Calculated properties

When Cu₂Nb [Immm, No. 71] is calculated with PET-OMat-S (machine-learned potential) (remark: doubtful: it relaxed to a cell whose proportions differ from the given one's by over 8%), the enthalpy of formation is 0.12 eV atom⁻¹.
When Rb2HgRuF6 [Fm-3m] is calculated with r2SCAN meta-GGA, the enthalpy of formation is -2.20 eV atom⁻¹.
We ran DFT-LDA on Mo₂Ta₃W₆ [C2/m, No. 12] (remark: doubtful: it includes the strain energy of another functional's geometry) and found that its enthalpy of formation is -0.08 eV atom⁻¹.
We ran PET-OMat-S (machine-learned potential) on Ti3Ir2Cu2Al [Pmm2] and found that its enthalpy of formation is -0.41 eV atom⁻¹.